First-principles data

Within r²SCAN+D4, a Sb-on-Se substitution in ordered Cd0.75Zn0.25S0.5Se0.5 (Cmm2, orthorhombic) (1/8 substitution) is found to have a substitution energy E_sub of 2.58 eV.